With GGA-PBE, we obtain for CuFeY (space group Imma) (+2% biaxial strain parallel to (001)) an average volume per atom of 17 Å^3/atom.